transition-state theory on HSE06-D3(BJ)//r2SCAN+rVV10 run on methylated amorphous SiO2 (a model of SiOCH), with 2.8 Si-CH3 and 1.4 OH per nm², carrying the product of O-H* + Ru(cymene)(chd) → O-Ru(cymene)(chd·H)*, reaction Ru(cymene)(chd·H)* + H2 → RuH(cymene)* + chd·H2, 1.45 nm² supercell, gas pressure 10 Pa (remark: not checked against measurements; a higher saddle may lie on the way; a lower path may exist; one patch of a glass that a learned potential made; the slab may have a lower form) finished: Arrhenius activation energy of the reaction from the adsorbed state (250 °C) = 0.55 eV, log10 of the rate constant of the reaction from the adsorbed state in s⁻¹ (250 °C) = 6.4, log10 of the reverse rate constant in s⁻¹ (250 °C) = 7.1, log10 of the reaction probability per collision (250 °C) = -6.5